Calculated properties

At the PBE+D4 level, a (010)-oriented surface of orthorhombic Hg2 Se1 Te1 (space group Pmc21) (film 7.7 angstroms in thickness) (remark: doubtful: it includes the strain energy of another functional's geometry) shows a surface formation energy of 0.2 J/m².
According to SevenNet-0 (machine-learned potential), a (010)-oriented surface of monoclinic Ag1 Al3 (space group C2/m) (film 8.9 angstroms in thickness) has a surface formation energy of 0.6 J/m².
According to DFT (LDA), a (100)-oriented surface of monoclinic Mo1 Pt4 V1 (space group C2/m) (film 16.8 angstroms in thickness) (remark: doubtful: it includes the strain energy of another functional's geometry) has a surface formation energy of 3.2 J/m².
According to DFT (PBEsol), a (10-10)-oriented surface of wurtzite GaP (space group P63mc) (film 10.0 angstroms in thickness) has a surface formation energy of 0.8 J/m². When GaP (F-43m) is measured, the surface energy is 0.94 J/m² ((110) face, fracture energy, fracture experiments).
According to DFT (LDA), a (11-20)-oriented surface of trigonal Cd3 S2 Se1 (space group P3m1) (film 6.4 angstroms in thickness) (remark: doubtful: it includes the strain energy of another functional's geometry) has a surface formation energy of 0.5 J/m².
At the DFT (PBEsol) level, a (001)-oriented surface of pyrite-type PtP2 (space group Pa-3) (film 5.7 angstroms in thickness) shows a surface formation energy of 1.4 J/m².
At the MACE-MPA-0 (machine-learned potential) level, the (11-20) surface of 2H-ScCuO2 (space group P63/mmc) (6.4 Å film) shows a surface formation energy of 1.0 J/m².
According to DFT (PBE), a (11-20)-oriented surface of trigonal Ge2 Sr1 (space group P-3m1) (film 10.5 angstroms in thickness) has a surface formation energy of 0.6 J/m².
At the SevenNet-0 (machine-learned potential) level, a (11-20)-oriented surface of LiNbO3-type LiTaO3 (film 5.1 angstroms in thickness) shows a surface formation energy of 0.9 J/m².
At the PET-OMat-S (machine-learned potential) level, a (001)-oriented surface of monoclinic Ge1 Ni1 Pd1 Si1 (space group P21) (film 16.7 angstroms in thickness) (remark: doubtful: the cells may differ in a second way, such as a distortion that only some of them made, so their differences needn't come from the stated change) shows a surface formation energy of 0.8 J/m².
At the SevenNet-l3i5 (machine-learned potential) level, a (111)-oriented surface of vacancy-ordered double perovskite Rb2TeCl6 (space group Fm-3m) (film 18.3 angstroms in thickness) shows a surface formation energy of 0.0 J/m².
According to DFT (PBEsol), the (110) surface of ZnTe (space group F-43m) (17.2 Å film) has a surface formation energy of 0.3 J/m². In experiments on it, the surface energy is 0.56 J/m² ((110) face, fracture energy, fracture experiments).